Q: What does r²SCAN+rVV10 give for Rb4CuAuP2 (space group C2/m)?
A: The m_e* (DOS) is 0.44 m0, the electron effective density of states (Nc) at 300 K is 7.2e+18 per cm³, the E_CB2 − E_CB1 is 0.57 eV, the m_h* is 2.5 m0, the m_dh* is 2.1 m0 and the effective density of states in the valence band at 300 K is 7.7e+19 per cm³.

Measurements on Ca3Bi2 (phase not stated) find a formation enthalpy of -126 kcal/mol (298 K).
Task: estimate the r²SCAN+rVV10 result for calcium bismuthide (Ca3Bi2) (space group R-3c, rhombohedral).
Answer: ΔE_f -1.0 eV atom⁻¹

Q: What does r²SCAN+rVV10 give for Bi2LaSrS6 (space group P21/c, monoclinic)?
A: The ratio of bulk to shear moduli (K/G) is 2.05, the speed of sound (longitudinal) is 3.96 km/s, the transverse acoustic velocity is 2.15 km/s, the average sound velocity is 2.40 km/s, the Debye temp. is 245 K and the minimum phonon thermal conductivity is 0.54 W/m·K.

Q: What does r2SCAN give for Ga3Rh4Y (space group R-3m, rhombohedral)?
A: The K_0 is 157 GPa.